Task: estimate the HSE06 hybrid DFT result for a Mn atom occupying a Si lattice site in zinc-blende Si0.5Ge0.5 (an ordered alloy, charge -2, spin 5/2, about Td symmetry, nucleus: Si with 4 Ge at 2.39 to 2.40 Å, 7.88 Å from the atom with the most spin, mean of 12 alike) (remark: the isotropic part lacks core polarization).
Answer: ²⁹Si A-tensor principal component of least magnitude -0.40 MHz, intermediate-magnitude principal value of the ²⁹Si hyperfine tensor -0.43 MHz and largest-magnitude principal value of the ²⁹Si hyperfine tensor -0.72 MHz

Q: What does HSE06 hybrid DFT give for an Ag atom occupying a Si lattice site in β-SiC (3C polytype, charge +1, spin 1, about C3v symmetry, nucleus: Si with 4 C at 1.88 to 1.89 Å, 1.88 Å from the atom with the most spin, mean of 3 alike) (remark: the isotropic part lacks core polarization)?
A: The ²⁹Si A-tensor principal component of least magnitude is 9.96 MHz, the intermediate-magnitude principal value of the ²⁹Si hyperfine tensor is 10.0 MHz and the largest-magnitude principal value of the ²⁹Si hyperfine tensor is 10.4 MHz.

Task: estimate the HSE06 hybrid DFT result for Bi on Si's site next to a vacancy of Si in diamond cubic Si [Fd-3m] (charge -1, spin 1, about C3v symmetry, nucleus: Si with 3 Si at 2.34 Å and 1 Bi at 2.71 Å, 4.51 Å from the atom with the most spin, mean of 3 alike) (remark: the isotropic part lacks core polarization).
Answer: ²⁹Si A-tensor principal component of least magnitude -11.0 MHz, intermediate-magnitude principal value of the ²⁹Si hyperfine tensor -11.0 MHz and largest-magnitude principal value of the ²⁹Si hyperfine tensor -21.2 MHz

Q: What does HSE06 hybrid DFT give for a S atom occupying an O lattice site complexed with a Si-site vacancy in quartz (SiO2) [P3_221] (charge +1, spin 1/2, about C1 symmetry, nucleus: Si with 4 O at 1.59 to 1.66 Å, 2.91 Å from the atom with the most spin) (remark: this charge is never the stable one; the isotropic part lacks core polarization)?
A: The ²⁹Si A-tensor principal component of least magnitude is -7.02 MHz, the intermediate-magnitude principal value of the ²⁹Si hyperfine tensor is -7.17 MHz and the largest-magnitude principal value of the ²⁹Si hyperfine tensor is -9.76 MHz.